1. orthorhombic YCuS2 (100) with a cubic copper (100) overlayer, lattice match 2: r²SCAN+rVV10 (remark: this method failed a lab check: work of separation) work of separation 1.27 J/m²
2. Pbam Y4C5(110) on Fm-3m Cu(100), fit 2: r²SCAN+rVV10 work of separation 2.37 J/m², shortest distance across 1.98 Å, contact potential -0.946 eV